Al2La6O (space group Fm-3m, No. 225) / r²SCAN / field gradient Vzz (La): -4.66 ×10²¹ V/m² / field gradient's asymmetry (La): 0.00 / quadrupole coupling size (La): 23.2 MHz / highest NQR line (La): 4.98 MHz / field gradient Vzz (Al): 0.00 ×10²¹ V/m² / field gradient Vzz (O): 0.00 ×10²¹ V/m²
GeMgS3 (space group P21/c, No. 14) / r²SCAN+rVV10 / bulk over shear modulus: 1.57 / longitudinal sound speed: 3.68 km/s / transverse sound speed: 2.16 km/s / mean sound speed: 2.39 km/s / Debye temperature: 246 K / minimum lattice thermal conductivity: 0.53 W/(m K)
(O2)Bi2F7 (space group C2/m) / r²SCAN+rVV10 / magnetic moment: 0.00 μB/atom
MoPt7 (space group I4/mmm, No. 139) / r²SCAN / magnetisation: 0.088 T / spin polarisation at Fermi level: 3 %
Ca2NiP2Pt (space group Pmc21, No. 26) / r²SCAN / reflectance (450 nm): 41 % / reflectance (550 nm): 48 % / reflectance (633 nm): 47 % / reflectance (650 nm): 47 %
NbTiV (space group P4/nmm, No. 129) / r²SCAN / plasma frequency: 4.18 eV / rms Fermi velocity: 3.27 ×10⁵ m/s / resistivity times mean free path: 10.0 ×10⁻¹⁶ Ω m² / lowest plasma frequency: 2.17 eV / highest plasma frequency: 4.89 eV / resistivity times mean free path along best axis: 7.44 ×10⁻¹⁶ Ω m²
Bi3Yb4 (space group I-43d, No. 220) / r²SCAN+rVV10 / nearest neighbours (Yb–Bi): 3.16 Å
BiBr8RbZn2 (space group R-3, No. 148) / r²SCAN+rVV10 / calculated band gap: 2.97 eV
Cr2FO3 (space group Imma, No. 74) / HSE / calculated least direct gap: 0.14 eV
GaPtZn2 (space group C2/m, No. 12) / r²SCAN / electrons per atom (filled shells, Pt 5d): 9.2 / band centre from the Fermi level (filled shells, Pt 5d): -4.08 eV / electrons per atom (filled shells, Zn 3d): 10 / band centre from the Fermi level (filled shells, Zn 3d): -7.74 eV / electrons per atom (filled shells, Ga 4s): 1.3 / band centre from the Fermi level (filled shells, Ga 4s): -7.40 eV
RaFe2CmO5 (space group P4/mmm) / r²SCAN+U / nearest neighbours (Fe–O): 2.02 Å / nearest neighbours (Cm–O): 2.49 Å / nearest neighbours (Ra–O): 2.82 Å
SrHf(PO4)2 (space group P-3) / r²SCAN / hole mass (in the ab plane): 6.0 m_e / hole mass (along c): 3.4 m_e